DFT results

* tetragonal LaYInGa in P4mm, No. 99: HSE06 calculated energy band gap 0.0 eV